DFT results

compound; space group; theory; result
AgHfRbS2Se; P21/m; DFT-r2SCAN; "ρ_calc 5.63 g/cm³; energy above the lowest-energy combination of other phases -12 meV/atom; energy of cohesion 4.43 eV atom⁻¹"
Ba4Sr12LaAsS16; P-1; r2SCAN+rVV10; cell volume per atom 28.6 Å^3/atom